Formula & Symmetry & Functional & Minimum distance from Cr to its nearest neighbors [Å] & Distance from Cr to its farthest first-shell neighbor [Å] \\
\hline
NaCrTiS₄ & Cm & HSE06 & 2.404 & 2.422 \\
Nb4VCrC2N4 & Cm & r2SCAN & 2.081 & 2.162 \\